Q: What does TASK give for interstitial O near the interface of amorphous HfO2 on amorphous SiO2 (4.0 Å into the amorphous SiO2 from interface 1, bonded to 2 O at charge +2, bonded to 3 Hf at charge -2) (remark: one site in one model; a metastable level in HSE06; the defect moves or rebonds away from this site; not converged with the cell's size; its depth differs with its charge; the same calculation in HSE06 missed its lab check)?
A: The transition level above valence band of amorphous HfO2 (-1/-2) is 0.36 eV.